Simulation summary

WMoSe4 (space group P-6m2) by rev-vdW-DF2 -> lattice constant a 3.303 Å, cell length c 13.07 Å